Calculated properties

LaAg5Al2 (Immm)
functional: DFT-r2SCAN
reflectance (450 nm): 57 %
reflectance (550 nm): 65 %
reflectance (633 nm): 72 %
reflectance (650 nm): 73 %

Y4PdAg2Al (R-3m)
functional: DFT-r2SCAN
electrons per atom (filled shells, Al 3p): 2.6
band centre from the Fermi level (filled shells, Al 3p): -1.87 eV

Zr2Mo3Ir (P63/mmc)
functional: DFT-r2SCAN
plasma frequency: 4.11 eV
rms Fermi velocity: 3.69 ×10⁵ m/s
resistivity times mean free path: 11.6 ×10⁻¹⁶ Ω m²
lowest plasma frequency: 4.03 eV
highest plasma frequency: 4.27 eV
resistivity times mean free path along best axis: 10.1 ×10⁻¹⁶ Ω m²

LaIn2SnTe4 (P2/m)
functional: r²SCAN+rVV10
states at the Fermi level per eV per atom of its element (La 5d): 0.52
states at the Fermi level per eV per atom of its element (La 4f): 0.059
states at the Fermi level per eV per atom of its element (In 5s): 0.64
states at the Fermi level per eV per atom of its element (In 5p): 0.054
states at the Fermi level per eV per atom of its element (Sn 5s): 0.13
states at the Fermi level per eV per atom of its element (Sn 5p): 0.21

CsAg2CeCl6 (R-3)
functional: r²SCAN+U
volume: 34.7 Å³/atom

SrMgGe (Pnma)
functional: DFT-r2SCAN
mean Bader charge (Sr): 1.31 e
mean Bader charge (Mg): 1.43 e
mean Bader charge (Ge): -2.74 e

Li2YbGeO2S2 (C2)
functional: DFT-r2SCAN
calculated least direct gap with spin-orbit coupling: 0.12 eV

Rh3Ir2 (P21/m)
functional: DFT-r2SCAN
width of hyperbolic range: 0.00 eV
mean interband ε2 from 800 to 2500 nm: 68

NbV2Ga4 (I4/mmm)
functional: DFT-r2SCAN
log moment slope with log volume: 2.19
hydrostatic bulk modulus: 136 GPa

MnNi4 (Immm)
functional: DFT-r2SCAN
mean Bader charge (Mn): 0.60 e
mean Bader charge (Ni): -0.15 e

ordered BaMg2.5Zn1.5 (Ibam)
functional: DFT-r2SCAN
field gradient Vzz (Ba): 3.01 ×10²¹ V/m²
field gradient's asymmetry (Ba): 0.20
quadrupole coupling size (Ba): 17.2 MHz
highest NQR line (Ba): 8.65 MHz

LaAu2Bi (P63/mmc)
functional: r²SCAN+rVV10
volume: 24.9 Å³/atom

Nb2VIr (P42/mmc)
functional: DFT-r2SCAN
sizes of spin moments (with spin-orbit coupling, V): 0.76 μB

PbAcInCl6 (P42nm)
functional: r²SCAN+rVV10
volume: 35.7 Å³/atom

SrCo2GeAs (I4mm)
functional: DFT-r2SCAN
field gradient Vzz (As): 8.52 ×10²¹ V/m²
field gradient's asymmetry (As): 0.07
quadrupole coupling size (As): 64.1 MHz
highest NQR line (As): 32.1 MHz

Ti8Mo2Ir (C2/m)
functional: DFT-r2SCAN
absorption of a small sphere in water (400 to 700 nm): 12 μm²/μm³
absorption of a small sphere in water (700 to 1350 nm): 4.4 μm²/μm³